Simulation summary

GAM predicts that ordered YHf$_{0.75}$Zr$_{0.25}$Sb (space group C2/m) has an energy of formation of -0.5 eV per atom.

PBEsol predicts that Li4 Pd1 Yb1 (space group F$\bar{4}$3m) has an energy of formation of -0.1 eV per atom.

HSE06 predicts that N4 V1 W3 (space group P3m1) (remark: doubtful: it includes the strain energy of another functional's geometry) has an energy of formation of -0.2 eV per atom.

PBEsol predicts that I1 Li1 Mg1 Te1 (space group P3m1) has an energy of formation of -1.1 eV per atom.

HSE06 gives Cu1 Sc1 Te2 (space group R3m) an energy of formation of -0.8 eV per atom.

PBEsol predicts that Al2 As4 In5 Sb3 (space group R3m) has an energy of formation of -0.1 eV per atom.

PET-OMat-S (machine-learned potential) gives ordered ZnSi$_{0.5}$Ge$_{0.5}$P$_{0.5}$As$_{1.5}$ (space group P1) an energy of formation of -0.2 eV per atom.

HSE06 gives As1 Ga1 In5 N5 (space group P3m1) (remark: doubtful: it includes the strain energy of another functional's geometry) an energy of formation of 0.1 eV per atom.

r²SCAN gives SnCdSe2 (space group P63mc) (remark: doubtful: it includes the strain energy of another functional's geometry) an energy of formation of -0.4 eV per atom.

PET-OMAD-S (machine-learned potential) predicts that La1 N4 Zr3 (space group Pm$\bar{3}$m) has an energy of formation of -1.5 eV per atom.

PET-OMat-S (machine-learned potential) gives ordered ZnSn$_{0.5}$Ge$_{0.5}$As$_{2}$ (space group I$\bar{4}$) an energy of formation of -0.2 eV per atom.

rVV10 gives ordered CuIn$_{0.5}$Ga$_{0.5}$Te$_{2}$ (space group I$\bar{4}$) (remark: doubtful: it includes the strain energy of another functional's geometry) an energy of formation of -0.2 eV per atom.

PBEsol predicts that Ba2 Se6 W1 Zn1 (space group Fm$\bar{3}$m) has an energy of formation of -0.9 eV per atom.

HSE06 gives Ag1 Sc2 Sn1 (space group Fm$\bar{3}$m) (remark: doubtful: it includes the strain energy of another functional's geometry) an energy of formation of -0.5 eV per atom.

PET-OMat-S (machine-learned potential) predicts that Ba3 S7 Sn2 (space group I4/mmm) has an energy of formation of -1.2 eV per atom.

LDA gives CaPt2Zn3 (space group P6/mmm) an energy of formation of -0.6 eV per atom.

PET-OMAD-S (machine-learned potential) gives ordered TaAs$_{0.75}$P$_{1.25}$ (space group P1) an energy of formation of -0.7 eV per atom.

PET-MAD-S 1.6 (machine-learned potential) gives V4GaSnC2 (space group P-6m2) an energy of formation of -0.5 eV per atom.

PET-MAD-S 1.6 (machine-learned potential) predicts that ordered Mg$_{0.75}$Hg$_{0.25}$Se (space group P$\bar{4}$3m) has an energy of formation of -1.2 eV per atom.

r²SCAN+rVV10 predicts that Ag1 As1 Y1 (space group P6$_{3}$/mmc) has an energy of formation of -0.8 eV per atom.

PBEsol gives Ge3 Se1 Te2 (space group C2/c) an energy of formation of -0.1 eV per atom.

rVV10 gives Se3 Sn1 Te1 W1 (space group P3m1) an energy of formation of -0.1 eV per atom.

PET-OMAD-S+D3(BJ) (machine-learned potential) predicts that YAgTe2 (space group P-3m1) has an energy of formation of -0.9 eV per atom.

MS1 predicts that Ba2 H8 Pd1 Pt1 (space group C2/m) has an energy of formation of -0.5 eV per atom.